First-principles data

With DFT (PBEsol), we obtain for neutral Te_{Sn} in monoclinic SnGeSeTe in Pm (32-atom cell, from the pure elements) (remark: doubtful) an E_f of 1.28 eV. With rVV10, we obtain for a (100) film of Mg4Pt2Ga3 (about 14 Å thick (on the ordered crystal's own axes), with In for the outermost Mg) a near-Fermi-level density of states (DOS, window half-width ≈ 0.2 eV) of 0.283 states/eV per atom.